Calculated properties

compound; system; functional; remark; result
Q³ α-cristobalite SiO2(101) surface (4.9 SiOH nm⁻²); "band of the Si-O stretch of OH bonded to Si (mixed with the motion of the slab's own bonds; 4 modes per cell) at the reacting site after the step In-O-H* + HfCl4 → In-O-HfCl3* + HCl (earlier: InMe3 binds at O-H and loses Me as CH4, then H2O replaces the grafted group's Me with OH, releasing CH4 (twice)), 1.6 nm² cell"; GGA-PBEsol; "such values missed their lab check in r2SCAN+rVV10; another conformer than in r2SCAN+rVV10; the product may have lower forms"; harmonic wavenumber (intensity-weighted mean) 957 cm-1
silicon dangling bond with three oxygen back bonds near the interface between SiO2 and Si(001) (model 4); 3.3 Å into the amorphous SiO2 from interface 1, total charge 0, reaction: Si• + HF → Si-F + H; r2SCAN+rVV10 + transition-state theory with a kT/h prefactor; "one path at one site in one model; the released atom ends up bonded, not free; the reactants have a lower arrangement; not checked against measurements"; "log10 of the zero-point-corrected forward rate per second (at 125 °C) 6.6; log10 of the zero-point-corrected forward rate per second (at 400 °C) 9.4"
bare monoclinic HfO2(-111); "C atom (in C6H4N3; bonded to N and 2 C; one of 2 alike) of reacted benzotriazole (split into C6H4N3 (on Hf) and H (on O)), coverage 0.76 per nm²"; r2SCAN ΔSCF on r2SCAN+rVV10 geometries; "its lab check passed, but had no case like this; other products may be lower"; core-level C 1s binding energy (from the vacuum level of the adsorbate-free surface, calibrated to one measured line) 290.25 eV
Cu(C2H3O2)3(H2O)2⁻ (aq); "square pyramidal, doublet, ligand bound by 3 carboxyl O; ligand, in any protonation state: acetate"; B3LYP-D4/C-PCM with no outer waters; -; "shortest bond length from Cu to the ligand's carboxyl O 1.987 Å; longest bond length from Cu to the ligand's carboxyl O 1.996 Å; shortest bond length from Cu to water 2.006 Å; longest bond length from Cu to water 2.330 Å"